Compound, System, Functional, Remark, Quadrupole coupling C_Q of ¹⁷O [MHz]
amorphous InGaZnO4 cooled from the melt at 270 K/ps, "O atom (bonded to 1 In, 1 Ga and 1 Zn at 1.82 to 2.04 Å), quenched, defect-free, sample ID 3", r2SCAN with semicore states, such values missed their lab check; a learned potential made the glass, 5.83